First-principles data

According to HSE06, tetragonal AlRu₂Ti₃ (P4/mmm) has a formation enthalpy of -0.75 eV atom⁻¹.
According to MS-B86bl, monoclinic ZnSnSSe (P2/m) has a formation enthalpy of -0.28 eV atom⁻¹.
According to SevenNet-l3i5 (machine-learned potential), orthorhombic ThSeF₂ (Pmmn) has a formation enthalpy of -3.22 eV atom⁻¹.
According to r2SCAN, tetragonal Ti₂ZrSi₃ (I4/mmm) has a formation enthalpy of -0.39 eV atom⁻¹.
According to LDA+SOC, tetragonal LaKI₄ (P4/mmm) has a formation enthalpy of -1.79 eV atom⁻¹.
At the r2SCAN level, tetragonal PdRu₃Sc₄ (I4₁/amd) shows a formation enthalpy of -0.72 eV atom⁻¹.
At the vdW-DF2 level, tetragonal ZnCoMn₂C (P4/mmm) shows a formation enthalpy of -0.01 eV atom⁻¹.
According to HSE06, monoclinic YLa₅Sb₆ (C2/m) (remark: doubtful: it includes the strain energy of another functional's geometry) has a formation enthalpy of -1.50 eV atom⁻¹.
According to MACE-MPA-0 (machine-learned potential), orthorhombic Al₃InPAs₃ (Pmm2) has a formation enthalpy of -0.44 eV atom⁻¹.
According to PET-OMat-S (machine-learned potential), Co2Ag2Cu3 (R3m) has a formation enthalpy of 0.24 eV atom⁻¹.
According to MACE-MPA-0 (machine-learned potential), tetragonal Ru₄ZrMg₂Ge (P4/mmm) has a formation enthalpy of -0.27 eV atom⁻¹.
According to PBEsol, rhombohedral Sn₄P₅N₃ (R3) has a formation enthalpy of 0.12 eV atom⁻¹.
At the PET-MAD-S 1.6+D3(BJ) (machine-learned potential) level, orthorhombic SiH₃BrClF (Pnma) shows a formation enthalpy of -0.61 eV atom⁻¹.
At the LDA level, tetragonal Mo₂Ba₂CO₅ (P4/mmm) (remark: doubtful: it includes the strain energy of another functional's geometry) shows a formation enthalpy of -2.31 eV atom⁻¹.
According to PBEsol, trigonal Au₇Si₂ (P-3m1) has a formation enthalpy of 0.08 eV atom⁻¹.
At the rVV10 level, Sr2InBi5 (I4/mmm) (started as Fmmm) shows a formation enthalpy of -0.44 eV atom⁻¹.
According to optPBE-vdW, LaMnC2 (P41) (remark: doubtful: it includes the strain energy of another functional's geometry) has a formation enthalpy of -0.30 eV atom⁻¹.
According to PBEsol, Sr2La2CuAgO8 (Amm2) has a formation enthalpy of -2.22 eV atom⁻¹.
According to optB88-vdW, orthorhombic Ta₂TiHfSi₄ (Pmmm) (remark: doubtful: it includes the strain energy of another functional's geometry) has a formation enthalpy of -0.27 eV atom⁻¹.
At the PBEsol level, rhombohedral SnCdPb₂Se₄ (R3m) shows a formation enthalpy of -0.49 eV atom⁻¹.
At the MACE-MPA-0+D3(BJ) (machine-learned potential) level, C11H15AgCl2N2O2 (P1) shows a formation enthalpy of -0.33 eV atom⁻¹.
At the r2SCAN level, orthorhombic MgCuSe₂ (Cmc2₁) shows a formation enthalpy of -0.67 eV atom⁻¹.
According to SevenNet-l3i5 (machine-learned potential), orthorhombic PdCo₃ (Pmmn) has a formation enthalpy of 0.06 eV atom⁻¹.
At the LDA level, orthorhombic RhPt₃Nb₄ (Pmmm) (remark: doubtful: it includes the strain energy of another functional's geometry) shows a formation enthalpy of -0.60 eV atom⁻¹.
According to AM05, L10 PdMn (remark: doubtful: it includes the strain energy of another functional's geometry) has a formation enthalpy of -0.11 eV atom⁻¹.
According to PBEsol, cubic Ni₇Mo (Fm-3m) has a formation enthalpy of 0.02 eV atom⁻¹.
At the PBEsol+D3(BJ) level, monoclinic CdNa₂Cl₄ (C2/m) shows a formation enthalpy of -1.81 eV atom⁻¹.
At the mBEEF level, trigonal Pt₂RhRu₅ (P3m1) (remark: doubtful: it includes the strain energy of another functional's geometry) shows a formation enthalpy of 0.01 eV atom⁻¹.
At the PBEsol level, rhombohedral Sn₂CaBaO₆ (R32) shows a formation enthalpy of -2.31 eV atom⁻¹.
According to HSE06, trigonal LiGeBiTe₃ (P3m1) has a formation enthalpy of -0.39 eV atom⁻¹.
At the r2SCAN level, Ga2In2Se3Te3 (P2/m) (remark: doubtful: it includes the strain energy of another functional's geometry) shows a formation enthalpy of -0.42 eV atom⁻¹.
According to PET-MAD-S 1.6 (machine-learned potential), tetragonal AuAgRb₂H₆ (I4/mmm) has a formation enthalpy of -0.14 eV atom⁻¹.